Q: What does r2SCAN meta-GGA give for LaIr2Ge2 in P4/nmm?
A: The net moment is 0.0 μB per atom.

Q: What does DFT (PBEsol) give for La3Si3F2 in Cmcm?
A: The net moment is 0.1 μB per atom.

Task: estimate the HSE06 hybrid DFT result for Cs2S3O6 in C2/c.
Answer: computed least direct gap 5.48 eV

Task: estimate the r2SCAN meta-GGA result for Li2PdH2 in I4/mmm.
Answer: phonon-limited resistivity at 300 K along the best direction in r2SCAN 7.42 μΩ cm, ratio of the highest to the lowest resistivity by direction in r2SCAN 18.30, phonon-limited resistivity at 77 K by Ziman's formula in r2SCAN 0.79 μΩ cm, rise of the phonon-limited resistivity with temperature at 300 K 0.559 % per K, Drude lifetime of the electrons at 300 K in r2SCAN 42.7 fs and plasma energy in r2SCAN 3.25 eV